Computed values

formula	space group	case	theory	remark	result	measured
TiP-type HfP	P63/mmc	(11-20) surface, 9.1 Å film	r2SCAN+D3(BJ)	-	WF 3.92 eV	-
Li6SbBi	R-3m	Ge_Bi defect, in-plane biaxial strain of -0.5%, (0001) orientation (pseudocubic {111}), 1-in-4 substitution	r2SCAN+rVV10	doubtful: it includes the strain energy of another functional's geometry	ΔE_sub 1.21 eV	-
ordered W0.75Mo0.25O3	Cm	N_O defect (site 6 of 7), with 4.17% nitrogen	HSE	-	total magnetic moment per cell 1 μB; largest on-site spin moment 0.570 μB	-
TaN	P-62m	(10-10) surface, 6.0 Å film	r²SCAN	-	WF 3.56 eV	TaN (phase not stated): work function = 4.3 eV (film, approximate, gate metal)
AlInSbAs	Pmn21	-	r²SCAN	-	ρ_calc 4.935 g cm⁻³; nearest-neighbor distance averaged over all atoms 2.569 Å; unit-cell parameter a 4.303 Å; unit cell dimension b 8.713 Å; c 6.075 Å; mean Sb–neighbor distance (4 nearest neighbors) 2.760 Å	-
cobalt monoaluminide	R-3m	(11-20) facet, film thickness 5.4 Å	GGA-PBE	-	nearest-neighbor distance averaged over all atoms 2.412 Å; extent of the slab's atomic coordinates along the surface normal 4.235 Å; smallest interatomic separation 2.350 Å	-
1T-platinum(IV) selenide	-	I_Se defect, 1 out of 18	PBE+D3(BJ)	-	electronic density of states near the Fermi level (within about 0.4 eV) 0.305 states/eV per atom	-
ScAlN2	Pna21	neutral N vacancy (site 2 of 2), 32-atom cell	r²SCAN	-	avg. 1NN radial relaxation around the defect (+ outward, − inward) 0.006 Å; maximum host-atom displacement 0.117 Å	-
aluminum orthotantalate	P2/c	V_Ta[0] defect, 24 atoms per supercell, pure elements as reference	GGA-PBEsol	-	formation energy 17.37 eV	-
rhombohedral AlBiO3	-	(11-20) facet, film thickness 5.4 Å	PBE+D3(BJ)	doubtful: it includes the strain energy of another functional's geometry	surface energy per unit area 1.17 J m⁻²	-
GaIn2S4	P3m1	atomically thin sheet, thickness 1 layer	PBE+D3(BJ)	-	nearest-neighbor distance averaged over all atoms 2.461 Å; separation of the outermost nuclei along the surface normal 9.646 Å; unit-cell parameter a 3.923 Å	-
NiCo2Fe3	P-3m1	(11-20) facet, film thickness 4.0 Å	r2SCAN+rVV10	doubtful: it includes the strain energy of another functional's geometry	surface energy per unit area 2.56 J m⁻²	-
CoAgCu2	P4/mmm	(110) surface, 7.6 Å film	PET-OMat-S (machine-learned potential)	-	surface energy per unit area 1.33 J m⁻²	-
SrSnF4	R-3m	S substituting for F (next to 3 Sn and 1 Sr), 1 in 16	PBEsol+D3(BJ)	-	total magnetic moment per cell 1 μB; largest on-site spin moment 0.337 μB	-
Al5Cu4Ni	C2/m	-	GGA-PBE	-	ρ_calc 5.369 g cm⁻³; nearest-neighbor distance averaged over all atoms 2.454 Å; unit-cell parameter a 12.01 Å; unit cell dimension b 4.053 Å; c 6.841 Å; cell angle beta (conventional cell) 123.7 °	-
NiCoFe2	Pmmm	(110) facet, film thickness 6.1 Å	LDA	doubtful: it includes the strain energy of another functional's geometry	surface energy per unit area 3.09 J m⁻²	-
Ga2AlIn3N6	Cm	-	GGA-PBEsol	-	ρ_calc 6.225 g cm⁻³; nearest-neighbor distance averaged over all atoms 1.967 Å; unit-cell parameter a 5.774 Å; unit cell dimension b 10.00 Å; c 5.824 Å; cell angle beta (conventional cell) 109.3 °	-
MgY2Sb2	P4/mbm	-	r2SCAN+rVV10	-	theoretical band gap 0.00 eV	-
anatase-type zirconium(IV) oxide	-	(110) facet, film thickness 5.6 Å	LDA	-	nearest-neighbor distance averaged over all atoms 1.937 Å; extent of the slab's atomic coordinates along the surface normal 4.511 Å; smallest interatomic separation 1.912 Å	-
AlIn2AsSb2	P3m1	(11-20) facet, film thickness 9.0 Å	GGA-PBE	-	E_vac − E_VBM 4.77 eV	-
TiTaSr2O6	Fm-3m	-	GGA-PBEsol	doubtful: the cell and its end members may not have kept one structure	enthalpy of mixing ΔH_mix from the Pm-3m end members SrTiO3 and SrTaO3 -48.52 meV per atom	-
ZrHf2S6	C2/m	-	PBE+D3(BJ)	-	orientationally averaged effective hole mass (harmonic average) 0.636 mₑ	-
SnGeSi4	Imm2	(010) facet, film thickness: 12.0 Å, termination: H	HSE06@PBE	-	electron affinity 3.36 eV	-
FePd	P63/mmc	(10-10) surface, 6.9 Å film	GGA-PBEsol	-	surface energy per unit area 1.84 J m⁻²	-
HfSTe	-	vanadium on the Hf site in a sheet, with 25% vanadium and +2% equibiaxial strain in the sheet plane	GGA-PBE	doubtful	WF 5.21 eV	-
HfSSe	-	V_Hf[0] defect in a sheet, 36-site supercell	HSE	-	E_vac − E_VBM 6.48 eV	-
Fe2MoHfSb2	R3m	-	GGA-PBEsol	-	unit-cell parameter a 4.189 Å; c 20.37 Å; ρ_calc 10.13 g cm⁻³; nearest-neighbor distance averaged over all atoms 2.482 Å; smallest interatomic separation 2.381 Å	-
zirconium orthogermanate	Cmmm	(100) facet, film thickness 6.5 Å	GGA-PBE	doubtful: it includes the strain energy of another functional's geometry	surface energy per unit area 0.54 J m⁻²	-
Ge2SSe	Pmc21	sheet, 1 layer	LDA	-	electron affinity 3.65 eV	-
ordered Sc0.8In0.2N	R-3m	In_Sc[0] defect (site 2 of 2), 30 atoms per supercell, pure elements as reference	vdW-DF-C09	doubtful: it includes the strain energy of another functional's geometry	formation energy 5.03 eV	-
Si2CGe	R3m	Ga_Si defect (3-fold site), 1 out of 14	WC	doubtful	electronic density of states near the Fermi level (within about 0.4 eV) 0.199 states/eV per atom	-
zincblende Si0.5Ge0.5	-	Bi_Si defect, 1 out of 16	rev-vdW-DF2	doubtful: it includes the strain energy of another functional's geometry	ΔE_sub 1.40 eV	-